Simulation summary

DFT (PBEsol) run on ordered Ba0.5Sr0.5Hf0.5Zr0.5O3 [Pmmm, no. 47] (remark: doubtful: the cell and its end members may not have kept one structure) finished: mixing energy relative to Ba2HfZrO6 and Sr2HfZrO6 in the P4/mmm structure = 1.494 meV per atom